Calculated properties

[DD-r²SCAN] wurtzite AlN (space group P63mc), Pt on Al's site, in its lowest form at each charge (remark: not checked against measurements): (0/-) thermodynamic transition level above the valence band edge = 3.37 eV, pressure coefficient of the energy separation from the VBM up to the (0/-1) level = 8 meV/GPa, shift per unit pressure of the (0/-1) trap depth measured from the conduction band edge, E_C − E_T = 36 meV/GPa
[ωB97M-V//r²SCAN+rVV10] amorphous Al2O3 with 7.2 OH per 100 Å² of surface, reaction InCp → In* + C5H5* (InCp = (cyclopentadienyl)indium), 1.11 nm² cell (remark: not checked against measurements; one patch of a glass that a learned potential made; other bonds change too; the slab has a lower form): reaction energy to the adsorbed products, relative to the separated reactants = -0.11 eV
[rev-vdW-DF2] reaction Ni(iPr-amd)2* → Ni(CH3CH(CH3)NC(CH2)NCH(CH3)CH3)(iPr-amd)* + H* on Ni/Si-terminated NiSi(111), iPr-amd: N,N'-diisopropylacetamidinate (remark: this method missed its lab check): E_TS − E_IS, with the adsorbed reactant as initial state = 1.15 eV, apparent activation barrier, referenced to the gas-phase reactant = -2.42 eV
[transition-state theory on r²SCAN+rVV10] SiO2 (amorphous, OH surface density 4.1/nm²), etch step (*O)2SiCl2 + HF(g) → (*O)SiCl2F + *OH (HF breaking the Si-O back bond; once the site has reacted with 1 HCl), at the Si that starts bonded to O at 1.60, O at 1.61, Cl at 2.02 and Cl at 2.04 Å, whose 1.61 Å bond breaks, 1.45 nm² cell (remark: this method missed its lab check on barriers; one patch of a glass that a learned potential made; one site of one small amorphous model; the surface is metastable, as it has a lower form): common logarithm of the rate in s⁻¹ per empty site for crossing the barrier from the gas at 1 Torr and 250 °C = -4.5, common logarithm of the rate in s⁻¹ per empty site for crossing the barrier from the gas at 1 Torr and 600 °C = -1.8, common logarithm of the rate coefficient in s⁻¹ for crossing the barrier from the adsorbed state at 25 °C = -10.7, common logarithm of the rate coefficient in s⁻¹ for crossing the barrier from the adsorbed state at 250 °C = -0.9, common logarithm of the rate coefficient in s⁻¹ for crossing the barrier from the adsorbed state at 600 °C = 4.3